Calculated properties

COF₂ + H⁺ dissociation channel of the isolated, rearranged CHF₂O⁺ ion, parent molecule: difluoromethoxy radical
functional: ωB97M-V//ωB97X-D3(BJ)
remark: not checked against measurements
dissociation energy D_0: 6.35 eV

gas-phase fragmentation of the SiFClBr₂⁻ anion to Cl⁻ and neutral SiFBr₂
functional: ωB97M-V//ωB97X-D3(BJ)
remark: not checked against measurements
dissociation energy D_0: 2.14 eV

the gas-phase dissociation TaClBr4⁻ → TaBr4 + Cl⁻
functional: ωB97M-V//ωB97X-D3(BJ)
remark: not checked against measurements
dissociation energy D_0: 2.78 eV

the gas-phase dissociation OF2⁺ → OF + F⁺
functional: ωB97M-V//ωB97X-D3(BJ)
remark: not checked against measurements
dissociation energy D_0: 6.12 eV